Within r2SCAN+rVV10, the etch step ClF(g) → Cl (on the site's own Si) + F (on the site's own Si), with the surface's Si-Si (the named bond) and Si-F parted (the first reaction of ClF near the Si-Si back bond of (*Si)3SiF) on Si(111) with every top Si atom bearing a single F (1.15 nm² surface cell) is found to have a F-Cl separation at the saddle point (bond broken in the reaction) of 1.88 Å and a minimum possible magnitude of the TS imaginary frequency of 427 cm⁻¹. Within HSE06 on r2SCAN+rVV10 geometries, Hf0.5Zr0.5O2 (Pca2₁) doped with Ce at 6.25% of the cation sublattice (film constrained in plane to the (001) net of the polar phase, biaxially strained by 0%, own lowest-energy orientation, alloy modeled by one Hf15Zr15Ce2O64 SQS) (remark: not checked against measurements) is found to have a highest occupied level relative to that of the polar Pca2_1 film, aligned at the anions of 0.00 eV and a ΔE_CBM vs polar Pca21 film (anion alignment) of 0.00 eV. Within HSE06 on r2SCAN+rVV10 geometries, C-doped tetragonal ZrO2 (P42/nmc) with 3.12% of the cation sites substituted (zero external stress, random alloy modelled by one Zr31CO64 SQS) (remark: not checked against measurements) is found to have a calculated band gap (counting any defect levels) of 5.61 eV. Within HSE, an O atom (bonded to 2 Si at 1.62 to 1.67 Å with an angle of 129°; 5.1 Å from the defect's centre; 0.8 Å into the amorphous SiO2 from the interface) at interstitial H (charge -1; 0.7 Å into the amorphous SiO2 from the interface) in a stack of SiO2 on (001)-oriented Si0.75Ge0.25 strained to match the silicon lattice (remark: one small model of the interface; the alloy is an ordered stand-in) is found to have a ground-state O partial charge from intrinsic atomic orbitals of -0.90 e. Within r2SCAN+rVV10, Ca-substituted perovskite SrTiO3 (4 Ca on Sr sites per 8 formula units) (one quasi-random cell, (001) film at -1% biaxial strain, space group Pm) (remark: not checked against measurements; for one orientation of the dopants) is found to have a CN_eff(Ca) of 8.1, a largest deviation of Ca from its ideal lattice site of 0.22 Å, a mean distance between titanium and its coordinating neighbours of 1.940 Å, a smallest nearest-neighbor distance around Ti of 1.861 Å, a CN_eff(Ti) of 5.8 and a largest deviation of Ti from its ideal lattice site of 0.11 Å. Within HSE06 on r2SCAN+rVV10 geometries, a vacuum-separated HfO2 (011) slab containing 8 cation planes and constructed from the non-centrosymmetric orthorhombic structure (space group Pca2_1) (polarized along c, with NH2⁻ and H⁺ bound to the positive and negative surfaces respectively, each at a coverage of 1 per 37 Å²) (remark: not checked against measurements; sensitive to the arrangement of H; the k-mesh can miss a band edge) is found to have a depth of the bulk conduction band minimum below the vacuum level of the positive polar face of 1.79 eV and a χ (bulk CBM, P⁻ surface) of 0.67 eV. Within LDA on r2SCAN+rVV10 geometries, a free-standing α-Al2O3(10-10) thin film (corundum, R-3c, 12 cation layers) (indexed with a = 4.8 Å, b = 4.8 Å, c = 13.0 Å, coverage of 6 HF per 62 Å² on each surface) (remark: not checked against measurements; sensitive to the arrangement of H) is found to have an absolute value of the vacuum-level discontinuity across the film of 0.00 eV. the gas-phase reaction SnMe4 + H2S → SnMe3(SH) + CH4 was studied in ωB97M(2)//PBE0-D3(BJ) (remark: not checked against measurements; the barrier from the reactants' complex may be much higher), where its one-step enthalpic barrier at 298 K, measured from the isolated reactants equals 157.0 kJ mol⁻¹. Within r2SCAN+rVV10, 6.25 cat.% Gd + 3.12 cat.% Ti co-doped tetragonal ZrO2 (P42/nmc) with compensating O vacancies on 1.56% of O sites (zero external stress, random alloy modelled by one Zr29Gd2TiO63 SQS) is found to have a crystal density of 6.178 g/cm^3 and an effective polar phonon frequency ω_eff of 237 cm⁻¹. An Al atom (bonded to 2 C and Cl, and to N of the surface) of intact adsorbed AlMe2Cl on β-Si3N4 (0001) facet functionalized with NH2 at 6.0/nm² and NH at 6.0/nm² (adsorption density 0.67 nm⁻²) was studied in PBEsol ΔSCF on r2SCAN+rVV10 geometries (remark: not checked against measurements), where its Al 2p3/2 binding energy shift relative to Al bonded to 2 C and Cl in gas-phase AlMe2Cl equals -3.46 eV. Within r2SCAN+rVV10, F2 on Si0.5Ge0.5(100)-(2×1):Cl, one Cl on every dimer atom (associative (non-dissociative) adsorption at 0.82 nm⁻²) (remark: not checked against measurements; one random arrangement of the alloy; at best metastable, as a reacted form is lower in r2SCAN+rVV10) is found to have a ΔE_ads (negative means binding) of -0.15 eV. Within optB88-vdW//r2SCAN+rVV10, the reaction HfCl4 → HfCl3* + Cl* on bare (100) face of copper (1.01 nm² supercell) (remark: r2SCAN+rVV10 missed its lab check on barriers) is found to have an activation barrier relative to the adsorbed state of 0.31 eV and a transition-state level, with the zero of energy at the separated reactants of -0.85 eV. Within r²SCAN, a pair made of substitutional Li on the Zn site and substitutional Mg on the Zn site in monoclinic InGaZnO4 in P2/m (row-ordered Ga/Zn, charge state -1) (remark: such values missed their lab check, which had only other elements) is found to have a gallium 2p initial-state chemical shift in binding energy, referenced to the perfect lattice and averaged over the 2 atoms in the lower-valued of 2 distinct sets lying 2.8 Å from the centre of the defect of -0.50 eV, a Ga 2p BE(defective) − BE(pristine), initial state only, 2-atom mean for the higher-valued of 2 kinds of site at 2.8 Å from the defect centre of -0.36 eV and an initial-state chemical shift of the Zn 2p binding energy with respect to the defect-free host, averaged over 2 atoms located 3.6 Å from the center of the defect of -0.34 eV. Within r²SCAN, an O atom (bonded to 1 In and 2 Ga; 2.53 Å from the defect) at an O vacancy holding two H (charge 0; as two H on metals; the missing O was bonded to 3 Ga; nearest metals Ga at 2.0 Å, Ga at 2.0 Å, Ga at 2.5 Å, Ga at 3.2 Å and Ga at 3.6 Å) in amorphous In-Ga oxide (In:Ga = 1:5) (remark: such values missed their lab check; a learned potential made the glass) is found to have a C_Q(¹⁷O) of 6.03 MHz and a η (EFG) of 0.58. Within HSE06 on r2SCAN+rVV10 geometries, antipolar orthorhombic (Pbca) HfO2 with Al on 6.25% of the cation sites and Nb on 6.25% of the cation sites (stress-free, one quasi-random Hf28Al2Nb2O64 cell) (remark: not checked against measurements) is found to have an energy difference from the polar Pca2_1 phase, E − E(Pca2_1) of 10.6 meV per formula unit. Within HSE06 (relaxed in HSE06), O at an interstitial site in amorphous In-Ga-Zn oxide (In:Ga:Zn = 4:2:3 at. ratio) (at a site where it rests at charge 0 as a peroxide ion, with O bonded to Ga at 1.89 Å, Zn at 2.09 Å, and O bonded to Ga at 2.05 Å, Zn at 2.25 Å, In at 2.40 Å, Fermi level at the conduction band minimum, against ½O2) (remark: a learned potential made the glass; not checked against measurements, and a related check on crystals missed; one site in one model) is found to have a formation energy in charge state 0 of 0.82 eV, a formation energy in charge state -1 of 0.95 eV and a formation energy in charge state -2 of -0.30 eV. An O atom (bonded to 1 In, 1 Ga and 2 Zn; 3.36 Å from the defect) at an O vacancy (charge +2; the missing O was bonded to 3 In and 1 Zn; nearest metals In at 2.4 Å, In at 2.4 Å, In at 2.5 Å, Zn at 2.5 Å and Zn at 3.2 Å) in In-Ga-Zn oxide (amorphous, 4:1:1 metal atomic ratio) was studied in r²SCAN (remark: such values missed their lab check; a learned potential made the glass), where its C_Q(¹⁷O) equals 2.12 MHz and its η (EFG) equals 0.47. magnesium- and titanium-codoped wurtzite AlN, with 8.33% and 8.33% of cation sites occupied, respectively ((0001) film, +1% epitaxial strain, one Al40Mg4Ti4N48 SQS supercell) was studied in r2SCAN+rVV10, where its crystal density equals 3.266 g/cm^3, its effective polar optical phonon frequency in the plane normal to c equals 636 cm⁻¹ and its effective frequency of polar phonons polarized along c equals 552 cm⁻¹. Within r2SCAN+rVV10, the reaction Ru(tmm)(CO)3 → Ru(tmm)(CO)2* + CO (Ru(tmm)(CO)3 = tricarbonyl(trimethylenemethane)ruthenium) on SiOCH model surface of methylated a-SiO2 (2.8 Si-CH3/nm², 1.4 OH/nm²) (1.45 nm² supercell) (remark: one patch of a glass that a learned potential made; the slab may have a lower form) is found to have a Bader atomic charge of the O atom taking part in the reaction, at the transition state of -1.46 e, a Bader atomic charge of the Ru atom taking part in the reaction, at the transition state of 0.86 e and a Bader atomic charge of the C atom taking part in the reaction, at the transition state of 1.08 e. The ligand transfer F* + HBr → Br* + HF, which hands Br to a top Zr atom (originally bonded to 5 F and 3 O) on fluorinated m-ZrO2(-111), F areal density 18.0 × 10¹⁴ cm⁻² (1.33 nm² surface cell) was studied in RPBE//r2SCAN+rVV10 (remark: not checked against measurements; the ligand ends on another atom; the starting site has a lower form; the surface is metastable, as it has a lower form), where its reaction energy from the separated reactants to the separated products equals 0.74 eV. An O atom (bonded to 4 In at 2.15 to 2.55 Å) in In2O3 in the amorphous state (defect-free quenched configuration #2) was studied in r2SCAN with semicore states (remark: such values missed their lab check; a learned potential made the glass), where its C_Q(¹⁷O) equals 2.68 MHz. gas-phase VO(OH)2⁺ production via e⁻ + VO(OH)3 → VO(OH)2⁺ + OH + 2e⁻ was studied in ωB97M-V//ωB97X-D3(BJ) (remark: not checked against measurements), where its thermodynamic threshold energy at 0 K equals 12.82 eV. Within r2SCAN ΔSCF on r2SCAN+rVV10 geometries, a surface Ga atom (bonded to 2 As, and to 2 O of the adsorbate; 0.6 Å below the adsorbate-free surface's top heavy atom) beside reacted O3 (split into O2 (on As and Ga) and O (on Ga)) on clean GaAs(110) (adsorption density 0.74 nm⁻²) (remark: its lab check passed, but had no case like this; other products may be lower) is found to have a Ga 2p3/2 binding energy shift relative to the substrate peak of 0.56 eV, an initial-state term of ΔEB(Ga 2p3/2) relative to the substrate line of -0.04 eV and a Ga 2p3/2 final-state shift vs. the substrate line of 0.60 eV. The reaction Si-O + H2O → Si-OH + H-O of one molecule with one Si-O bond in phosphosilicate glass with one P to eight Si (modelled as Si32P4O74) (at one 1.62 Å bond picked as typical, with the attacked Si bonded to 4 O, and the leaving O to 2 Si at an angle of 137° to the bond) was studied in r2SCAN on r2SCAN+rVV10 geometries (remark: barely checked against measurements; the glass is a bond-switching model; probably about 0.2 eV too low, to judge by coupled cluster on molecules; includes a lasting rearrangement of the glass), where its transition-state energy relative to the gas-phase molecule and pristine glass equals 1.59 eV. the reaction HF* → F* + H* on W(110) was studied in r2SCAN+rVV10//rev-vdW-DF2 (remark: the same calculation in rev-vdW-DF2 missed its lab check), where its intrinsic activation energy of the surface step, from the adsorbed reactant equals 0.08 eV and its transition-state level on the energy profile, with the gas-phase reactant as zero equals -0.33 eV. Within ωB97M-V//r2SCAN+rVV10, the reaction HfH2* + 2 F* → Hf vacancy + HfH2F2(g) at a top Hf atom (originally bonded to already come out onto the surface, 6.3 Å from its site, and has 6 F) on fluorinated m-HfO2(-111), F areal density 18.3 × 10¹⁴ cm⁻² (for a reconstructed variant of the surface, lateral cell area 1.31 nm²) (remark: not checked against measurements; the surface has many rebuilt forms, and lower ones may exist; the surface is metastable, as it has a lower form) is found to have an etch product desorption energy of 2.78 eV. Si impurity in hexagonal Ti in P63/mmc was studied in r²SCAN (remark: this method missed its lab check), where its equilibrium activation energy for diffusion by the interstitial mechanism, relative to its most stable site equals 2.60 eV. Within optB88-vdW//rev-vdW-DF2, the dissociation of adsorbed BH into adsorbed B and H on Mo(110) with 10.7 preadsorbed F atoms per nm² (surface cell area 1.12 nm²) (remark: not checked against measurements; the layer rearranges into a higher form than its reference, and a lower one may exist; the layer has a lower arrangement that the search missed) is found to have an energy of reaction with all species adsorbed separately of 0.25 eV. Sn-substituted perovskite CaTiO3 (6 Sn on Ti sites per 8 formula units) (one SQS supercell relaxed to zero stress, P21 symmetry, apc ≤ bpc ≤ cpc, monodomain, fixed-strain response at T = 0 K) was studied in r2SCAN+rVV10 with PBEsol's Born charges and ε∞ (remark: this method missed its lab check; r2SCAN+rVV10 overestimates undoped CaTiO3's permittivity), where its ⟨εs⟩ equals 21.8, its static dielectric constant along a equals 26.3, its b-axis static k value equals 19.4 and its static dielectric tensor component εcc equals 19.8. Within B2GP-PLYP-D3(BJ)//ωB97X-D3(BJ), the gas-phase dissociative electron attachment e⁻ + ZrCpCl → ZrCp + Cl⁻ (remark: not checked against measurements; a ground state's spin is unsure) is found to have a thermodynamic threshold energy at 0 K of 2.24 eV. Sn(SiH3)(g) + e⁻ → Sn(g) + SiH3⁻(g) was studied in ωB97M-V//ωB97X-D3(BJ) (remark: not checked against measurements; an atom's spin-orbit lowering may be too small), where its thermodynamic threshold energy at 0 K equals 0.73 eV. Within ωB97M-V/C-PCM//B3LYP-D4, the Si-N cleavage reaction in the SiN_x wet etch by aqueous HCl (model cluster Si(NHSiH3)3-NH2) (reactants plus 3 explicit H2O, preformed etchant complex conc. 1 M, associative mechanism) (remark: this method missed its lab check) is found to have a Gibbs free energy of the reactant complex relative to the separated reactants at 25 °C of -40.4 kJ mol⁻¹, a Gibbs free energy of the first transition state (Si-Cl bond formation) relative to the separated reactants at 25 °C of 13.3 kJ mol⁻¹, a ΔGIM relative to the sum of the isolated reactants (adduct intermediate, T = 25 °C) of -0.3 kJ mol⁻¹, a Gibbs energy at 25 °C of the second transition state, where the silicon–nitrogen bond breaks, referenced to infinitely separated reactants of 24.4 kJ mol⁻¹ and a relative free energy of the product complex (PC) at 25 °C, with the sum of the isolated reactants set to zero of 0.4 kJ mol⁻¹.